Computed values

[HSE06-D3(BJ)//r2SCAN+rVV10 with a ωB97M-V cluster correction] slab of Ge(111) whose top-layer atoms are each capped with one H, etch step (*Ge)Si(OH)3 + HF(g) → *GeH + SiF(OH)3(g) (HF breaking the last Si-Ge back bond), cell area 1.25 nm² (remark: not checked against measurements): reactant adsorption energy (negative if bound) = -0.48 eV, E_rxn (non-interacting products minus non-interacting reactants) = -1.08 eV, energy change on forming the adsorbed products from the separated reactants = -1.37 eV, energy required to desorb the volatile reaction product = 0.29 eV
[RPBE//r2SCAN+rVV10] Ge(001)-(2×1):Cl, reaction Ge2H6(g) + Cl* → GeH3* + GeH3Cl(g) (exchange with a surface group; the two bonds swap partners) at a surface Sn atom next to Ge, 2.56 nm² supercell (remark: not checked against measurements): adsorption energy before reaction (negative if bound) = 0.62 eV
[r2SCAN+rVV10] NiCl2 surface with (10-14) orientation, ligand transfer Cl* + HBr → Br* + HCl, which hands Br to a top Ni atom (originally bonded to 5 Cl), 1.44 nm² supercell (remark: not checked against measurements): adsorption energy before reaction (negative if bound) = -0.40 eV, energy of the separated products relative to the separated reactants = -0.11 eV, energy of the adsorbed product state with respect to the separated reactants = 0.82 eV
[ωB97M-V//r2SCAN+rVV10] a-Ta2O5 with 4.7 OH/nm², reaction O-Hf(NMe2)3* + H2O → O-Hf(NMe2)2(OH)* + HNMe2 (co-reactant's ligand exchange; following O-H* + Hf(NMe2)4 → O-Hf(NMe2)3* + HNMe2; the grafted Hf is bonded to one O and one OH of the surface), 1.27 nm² supercell (remark: not checked against measurements; one patch of a glass that a learned potential made; the starting surface has a lower form): adsorption energy before reaction (negative if bound) = -0.66 eV
[rev-vdW-DF2//r2SCAN+rVV10] hydroxylated α-Al2O3(0001), with 15.3 bridging OH per nm², reaction O-H* + GeH4 → O-GeH3* + H2 (first ligand exchange), cell area 1.37 nm² (remark: not checked against measurements): reactant adsorption energy (negative if bound) = -0.25 eV, E_rxn (non-interacting reactants to non-interacting products) = 0.06 eV, E(separated products) − E(separated reactants) at the best site found = -0.17 eV, pre-desorption reaction energy E_rxn (vs. separated reactants) = -0.02 eV, energy change on desorption of the product molecule (adsorbed → gas) = 0.09 eV
[r2SCAN+rVV10] OH-terminated α-cristobalite SiO2(101) with 4.9 OH nm⁻² as single silanols, reaction O-H* + InEt3 → O-InEt2* + C2H6 (first ligand exchange), cell area 1.63 nm² (remark: not checked against measurements): reactant adsorption energy (negative if bound) = -1.04 eV, E_rxn (non-interacting reactants to non-interacting products) = -2.12 eV, pre-desorption reaction energy E_rxn (vs. separated reactants) = -2.41 eV, energy change on desorption of the product molecule (adsorbed → gas) = 0.29 eV
[HSE06-D3(BJ)//r2SCAN+rVV10 with a CCSD(T) cluster correction] (0001) face of 4H-SiC with one hydrogen atom bonded to every surface silicon atom, etch step (*C)3Si• + CH3Cl(g) → (*C)3SiCl + CH3(g) (the dangling bond taking Cl from CH3Cl), cell area 0.98 nm² (remark: not checked against measurements; on the hexagonally stacked one of this polytype's two terraces): reactant adsorption energy (negative if bound) = -0.21 eV, E_rxn (non-interacting products minus non-interacting reactants) = -1.31 eV, energy change on forming the adsorbed products from the separated reactants = -1.41 eV, energy required to desorb the volatile reaction product = 0.10 eV
[RPBE//r2SCAN+rVV10] Si0.5Ge0.5(100)-(2×1) slab with every dimer atom bonded to a single Cl, etch step (*Si)2SiCl2 + Cl(g) → (*Si)SiCl3 + *Si• (Cl• breaking the Si-Si back bond; once the site has reacted with 1 Cl2), Si site with starting neighbours Cl 2.04 Å, Cl 2.06 Å, Si 2.33 Å, Si 2.34 Å, cell area 1.22 nm² (remark: not checked against measurements; includes the strain of a crowded layer; one random arrangement of the alloy; without the halogen atom's spin-orbit coupling): adsorption energy before reaction (negative if bound) = 0.14 eV
[HSE06-D3(BJ)//r2SCAN+rVV10] fluorinated wurtzite ZnO (10-10) surface with an F coverage of 11.9 nm⁻², ligand transfer F* + HfCl4 → Cl* + HfFCl3, which hands Cl to a top Zn atom (originally bonded to 4 F and 1 O), 1.34 nm² supercell (remark: not checked against measurements; the surface is metastable, as it has a lower form): adsorption energy before reaction (negative if bound) = -2.04 eV, energy of the separated products relative to the separated reactants = -0.77 eV, energy of the adsorbed product state with respect to the separated reactants = -2.12 eV, energy of the desorbed gaseous product relative to its adsorbed state = 1.36 eV
[RPBE//r2SCAN+rVV10] pristine InP(110) surface, reaction TiCl4 → TiCl3* + Cl* (dissociative adsorption), 1.47 nm² supercell (remark: not checked against measurements): adsorption energy before reaction (negative if bound) = 0.17 eV, energy change on going from the separated reactants to the product = 0.05 eV
[r2SCAN+rVV10] clean Pd(111), reaction AlMe3 → AlMe2* + Me* (dissociative adsorption), 1.05 nm² supercell (remark: not checked against measurements; r2SCAN+rVV10's magnetism here may be an artefact): adsorption energy before reaction (negative if bound) = -2.20 eV, energy change on going from the separated reactants to the product = -2.42 eV
[rev-vdW-DF2//r2SCAN+rVV10] bare tetragonal W2N(001), of the β-Mo2N type, etch step *NH + HF(g) → F (on 1 W) + *NH-H (HF splitting its H-F bond; once the site has reacted with 1 HF), 1.46 nm² supercell (remark: not checked against measurements; its electronic state is in doubt; the surface is metastable, as it has a lower form): adsorption energy before reaction (negative if bound) = -0.67 eV, energy change from the separated reactants to the product = -1.91 eV
[HSE06-D3(BJ)//r2SCAN+rVV10] otherwise adsorbate-free InN(10-10) surface, reaction NH3(g) + C2H5* → NH2* + C2H6(g) (exchange with a surface group; the molecule's H atom bonds to the surface group's C atom, and the rest of the molecule stays on the surface) at a surface In atom, next to an H-covered N atom, in-plane cell area 1.61 nm² (remark: not checked against measurements): adsorption energy before reaction (negative if bound) = -1.49 eV, reaction energy with both reactants and products at infinite separation = -0.44 eV, pre-desorption reaction energy, from separated reactants to adsorbed products = -0.27 eV
[RPBE//r2SCAN+rVV10] (0001) surface of β-Si3N4 covered with NH2 (6.0 nm⁻²) and NH (6.0 nm⁻²), reaction N-ZrCl2(NH2)* + NH3 → N-ZrCl(NH2)2* + HCl (co-reactant's ligand exchange; following N-H* + ZrCl4 → N-ZrCl3* + HCl and then N-ZrCl3* + NH3 → N-ZrCl2(NH2)* + HCl; the grafted Zr is bonded to one N and three NH2 of the surface), cell area 1.50 nm² (remark: not checked against measurements): reactant adsorption energy (negative if bound) = -0.24 eV, E_rxn (non-interacting reactants to non-interacting products) = 1.27 eV, pre-desorption reaction energy E_rxn (vs. separated reactants) = -0.05 eV, energy change on desorption of the product molecule (adsorbed → gas) = 1.32 eV
[HSE06-D3(BJ)//r2SCAN+rVV10 with a CCSD(T) cluster correction] slab of Si(110) whose top-layer atoms are each capped with one H, etch step H2O2(g) → H2O (near the surface, with no covalent bond to it) + O (on the site's own Si and its neighbour Si), with the surface's Si-Si (the named bond) parted (the first reaction of H2O2 near the Si-Si chain bond of (*Si)(*SiH)2SiF), cell area 1.25 nm² (remark: not checked against measurements): reactant adsorption energy (negative if bound) = -0.25 eV, E_rxn (product minus isolated reactants) = -5.26 eV
[ωB97M-V//r2SCAN+rVV10] hydroxylated bixbyite In2O3(111), OH_br density = 3.4 nm⁻² (br = bridging), reaction O-GaCl2* + H2O → O-GaCl(OH)* + HCl (co-reactant's ligand exchange; following O-H* + GaCl3 → O-GaCl2* + HCl; the grafted Ga is bonded to one O and one OH of the surface), 1.78 nm² supercell (remark: not checked against measurements): adsorption energy before reaction (negative if bound) = -1.08 eV, reaction energy with both reactants and products at infinite separation = 0.65 eV, pre-desorption reaction energy, from separated reactants to adsorbed products = 0.23 eV, energy needed to release the adsorbed product into the gas phase = 0.42 eV
[ωB97M-V//r2SCAN+rVV10] clean (-111)-oriented slab of monoclinic HfO2, etch step Cl2(g) → Cl (on 1 Hf and 1 O) + Cl (on 1 Hf), with the surface's Hf-O parted (Cl2 breaking its Cl-Cl bond), 1.31 nm² supercell (remark: not checked against measurements): adsorption energy before reaction (negative if bound) = -0.50 eV, energy change from the separated reactants to the product = -0.89 eV
[rev-vdW-DF2//r2SCAN+rVV10] β-ZrF4(100) carrying one extra ZrF4 formula unit, ligand transfer F* + SiCl4 → Cl* + SiFCl3, which hands Cl to the added Zr atom (originally bonded to 6 F; already with 2 Cl in place of as many F), 1.54 nm² supercell (remark: not checked against measurements): adsorption energy before reaction (negative if bound) = -0.39 eV, energy of the adsorbed product state with respect to the separated reactants = 0.08 eV, energy of reaction from isolated reactants to desorbed products, with the surface in its most stable structure found = -0.23 eV
[HSE06-D3(BJ)//r2SCAN+rVV10] adsorbate-free GaSb(110), reaction GaCl3(g) → GaCl2* + Cl* (dissociative adsorption; GaCl2 goes to the Sb atom and Cl to the Ga atom) at two bonded surface atoms (bare Ga and bare Sb), 1.58 nm² supercell (remark: not checked against measurements): adsorption energy before reaction (negative if bound) = -2.33 eV, energy change on going from the separated reactants to the product = -2.00 eV
[RPBE//r2SCAN+rVV10] θ-TaN(0001) capped by a complete NH layer in place of the next N plane, reaction N-H* + MoO2Cl2 → N-MoO2Cl* + HCl (first ligand exchange), 0.89 nm² supercell (remark: not checked against measurements; a structure isn't fully relaxed; its electronic state is in doubt): adsorption energy before reaction (negative if bound) = -0.05 eV, pre-desorption reaction energy, from separated reactants to adsorbed products = -0.09 eV, energy needed to release the adsorbed product into the gas phase = 0.10 eV
[HSE06-D3(BJ)//r2SCAN+rVV10] hydroxylated monoclinic ZrO2(-111), with 4.5 bridging OH per nm², reaction O-H* + Zr(MeCp)2Me(OMe) → O-Zr(MeCp)2Me* + MeOH (first ligand exchange), cell area 1.33 nm² (remark: not checked against measurements; includes a rearrangement of the surface): reactant adsorption energy (negative if bound) = -2.05 eV
[r2SCAN+rVV10] clean Cu(110), reaction WCl5 → WCl4* + Cl* (dissociative adsorption), 1.08 nm² supercell (remark: not checked against measurements): adsorption energy before reaction (negative if bound) = -4.20 eV, energy change on going from the separated reactants to the product = -4.05 eV, product energy referenced to the separated reactants, at the energetically preferred site found = -4.92 eV
[HSE06-D3(BJ)//r2SCAN+rVV10] a-Si2N2O (1.7 NH2 nm⁻², 3.4 OH nm⁻², 3.4 NH nm⁻²), etch step (*N)(*O)2SiF + HF(g) → (*N)(*O)SiF2 + *OH (HF breaking the Si-O back bond, with a neighbouring group of the surface as the proton's relay), Si bound before reaction to one F (1.59 Å), two O (1.62 and 1.62 Å) and one N (1.70 Å), of which the 1.62 Å bond breaks, 1.18 nm² in-plane cell (remark: not checked against measurements; one patch of a glass that a learned potential made; one site of one small amorphous model; the surface is metastable, as it has a lower form): reactant adsorption energy (negative if bound) = -0.76 eV, net energy change from non-interacting reactants to product at the preferred site among those tested = -0.35 eV
[ωB97M-V//r2SCAN+rVV10] YF3 surface with (010) orientation, ligand transfer F* + Si(CH3)4 → CH3* + SiF(CH3)3, which hands CH3 to a top Y atom (originally bonded to 8 F), 1.66 nm² supercell (remark: not checked against measurements): adsorption energy before reaction (negative if bound) = -0.45 eV, energy of the separated products relative to the separated reactants = 1.27 eV, energy of the adsorbed product state with respect to the separated reactants = 0.49 eV, energy of the desorbed gaseous product relative to its adsorbed state = 0.78 eV